Simulation summary

- Al3Ni5 (Cmmm, orthorhombic), top surface (111), transport within that plane at right angles to [1-10], monocrystalline, completely diffuse boundary scattering, cell chosen with a < b: r²SCAN + a Boltzmann size-effect model (remark: not checked against measurements; its bulk resistivity comes from a calculation that missed its lab check) 295 K resistivity of a 5 nm-thick film 25.8 micro-ohm cm, 295 K resistivity of a 10 nm-thick film 19.7 micro-ohm cm, 295 K resistivity of a 20 nm-thick film 16.3 micro-ohm cm
- B2 AgMg, monocrystalline with (001) top facet, current flow in the plane of that facet and normal to [100], zero surface specularity: r²SCAN + a Boltzmann size-effect model (remark: not checked against measurements; its bulk resistivity comes from a calculation that missed its lab check) 295 K resistivity of a 5 nm-thick film 11.6 micro-ohm cm, 295 K resistivity of a 10 nm-thick film 7.89 micro-ohm cm, 295 K resistivity of a 20 nm-thick film 5.85 micro-ohm cm
- Ga2LiPt (Fm-3m, cubic), Fuchs–Sondheimer p = 0, no grain-boundary scattering, averaged over orientations: PBEsol + a Boltzmann size-effect model (remark: not checked against measurements; its bulk resistivity comes from a calculation that missed its lab check) 295 K resistivity of a 5 nm-thick film 20.0 micro-ohm cm, 295 K resistivity of a 10 nm-thick film 15.0 micro-ohm cm, 295 K resistivity of a 20 nm-thick film 12.3 micro-ohm cm, 295 K resistivity of a 50 nm-thick film 10.6 micro-ohm cm
- InLuPd (P-62m, hexagonal), single-crystalline, (10-10) top surface, I ∥ [0001], specularity parameter p = 0 at all surfaces: r²SCAN + a Boltzmann size-effect model (remark: not checked against measurements; its bulk resistivity comes from a calculation that missed its lab check; the phonons aren't converged) 295 K resistivity of a 5 nm-thick film 29.0 micro-ohm cm, 295 K resistivity of a 10 nm-thick film 27.1 micro-ohm cm, 295 K resistivity of a 20 nm-thick film 26.1 micro-ohm cm
- CaGe2Ni2 (I4/mmm, tetragonal), Fuchs–Sondheimer p = 0, no grain-boundary scattering, averaged over orientations: r²SCAN + a Boltzmann size-effect model (remark: not checked against measurements; its bulk resistivity comes from a calculation that missed its lab check) 295 K resistivity of a 5 nm-thick film 28.3 micro-ohm cm, 295 K resistivity of a 10 nm-thick film 23.2 micro-ohm cm, 295 K resistivity of a 20 nm-thick film 20.7 micro-ohm cm, 295 K resistivity of a 50 nm-thick film 19.3 micro-ohm cm
- L12 NbRu3 (Pm-3m), (110) top surface, current along [001], single crystal with fully diffuse surfaces: r²SCAN + a Boltzmann size-effect model (remark: not checked against measurements; its bulk resistivity comes from a calculation that missed its lab check) 295 K resistivity of a 5 nm-thick film 18.0 micro-ohm cm, 295 K resistivity of a 10 nm-thick film 15.4 micro-ohm cm, 295 K resistivity of a 20 nm-thick film 14.1 micro-ohm cm
- Cu4MgY (F-43m, cubic), single-crystalline, (111) top surface, I ∥ [10-1], specularity parameter p = 0 at all surfaces: r²SCAN + a Boltzmann size-effect model (remark: not checked against measurements; its bulk resistivity comes from a calculation that missed its lab check) 295 K resistivity of a 5 nm-thick film 27.1 micro-ohm cm, 295 K resistivity of a 10 nm-thick film 20.0 micro-ohm cm, 295 K resistivity of a 20 nm-thick film 16.5 micro-ohm cm
- GeSc (Cmcm, orthorhombic), single-crystalline, (110) top surface, I ∥ [001], specularity parameter p = 0 at all surfaces: r²SCAN + a Boltzmann size-effect model (remark: not checked against measurements; its bulk resistivity comes from a calculation that missed its lab check) 295 K resistivity of a 5 nm-thick film 15.1 micro-ohm cm, 295 K resistivity of a 10 nm-thick film 13.0 micro-ohm cm, 295 K resistivity of a 20 nm-thick film 11.9 micro-ohm cm
- BePd2 (I4/mmm, tetragonal), monocrystalline with (101) top facet, current flow in the plane of that facet and normal to [010], zero surface specularity: r²SCAN + a Boltzmann size-effect model (remark: not checked against measurements; its bulk resistivity comes from a calculation that missed its lab check) 295 K resistivity of a 5 nm-thick film 13.6 micro-ohm cm, 295 K resistivity of a 10 nm-thick film 9.52 micro-ohm cm, 295 K resistivity of a 20 nm-thick film 7.16 micro-ohm cm
- B2 MgAu (Pm-3m), averaged over orientations, single crystal with fully diffuse surfaces: RPBE + a Boltzmann size-effect model (remark: not checked against measurements; its bulk resistivity comes from a calculation that missed its lab check) 295 K resistivity of a 5 nm-thick film 14.6 micro-ohm cm, 295 K resistivity of a 10 nm-thick film 10.5 micro-ohm cm, 295 K resistivity of a 20 nm-thick film 8.27 micro-ohm cm, 295 K resistivity of a 50 nm-thick film 6.90 micro-ohm cm
- AlCNb2 MAX phase, monocrystalline with (11-20) top facet, current flow in the plane of that facet and normal to [1-100], zero surface specularity: r²SCAN + a Boltzmann size-effect model (remark: not checked against measurements; its bulk resistivity comes from a calculation that missed its lab check) 295 K resistivity of a 5 nm-thick film 107 micro-ohm cm, 295 K resistivity of a 10 nm-thick film 83.7 micro-ohm cm, 295 K resistivity of a 20 nm-thick film 71.1 micro-ohm cm
- ScNi2Ga (Fm-3m), averaged over orientations, single crystal with fully diffuse surfaces: PBEsol + a Boltzmann size-effect model (remark: not checked against measurements; its bulk resistivity comes from a calculation that missed its lab check) 295 K resistivity of a 5 nm-thick film 28.8 micro-ohm cm, 295 K resistivity of a 10 nm-thick film 23.9 micro-ohm cm, 295 K resistivity of a 20 nm-thick film 21.5 micro-ohm cm, 295 K resistivity of a 50 nm-thick film 20.2 micro-ohm cm
- MgAlSi (Pnma), averaged over orientations, single crystal with fully diffuse surfaces: RPBE + a Boltzmann size-effect model (remark: not checked against measurements; its bulk resistivity comes from a calculation that missed its lab check) 295 K resistivity of a 5 nm-thick film 36.2 micro-ohm cm, 295 K resistivity of a 10 nm-thick film 27.0 micro-ohm cm, 295 K resistivity of a 20 nm-thick film 22.0 micro-ohm cm, 295 K resistivity of a 50 nm-thick film 19.0 micro-ohm cm
- D022 Al3Nb (I4/mmm, tetragonal), TiAl3 prototype, tI8, grain-boundary-free, fully diffuse surfaces, orientationally averaged: r²SCAN + spin-orbit coupling + a Boltzmann size-effect model (remark: not checked against measurements; its bulk resistivity comes from a calculation that missed its lab check) 295 K resistivity of a 5 nm-thick film 106 micro-ohm cm, 295 K resistivity of a 10 nm-thick film 70.3 micro-ohm cm, 295 K resistivity of a 20 nm-thick film 49.8 micro-ohm cm, 295 K resistivity of a 50 nm-thick film 35.6 micro-ohm cm
- CsCl-type AgSc, Fuchs–Sondheimer p = 0, no grain-boundary scattering, averaged over orientations: r²SCAN + a Boltzmann size-effect model (remark: not checked against measurements; its bulk resistivity comes from a calculation that missed its lab check) 295 K resistivity of a 5 nm-thick film 29.3 micro-ohm cm, 295 K resistivity of a 10 nm-thick film 23.9 micro-ohm cm, 295 K resistivity of a 20 nm-thick film 21.4 micro-ohm cm, 295 K resistivity of a 50 nm-thick film 20.0 micro-ohm cm
- CaCu2Ge2 (I4/mmm, tetragonal), single-crystalline, (001) top surface, I ∥ [100], specularity parameter p = 0 at all surfaces: r²SCAN + a Boltzmann size-effect model (remark: not checked against measurements; its bulk resistivity comes from a calculation that missed its lab check) 295 K resistivity of a 5 nm-thick film 24.3 micro-ohm cm, 295 K resistivity of a 10 nm-thick film 18.7 micro-ohm cm, 295 K resistivity of a 20 nm-thick film 15.3 micro-ohm cm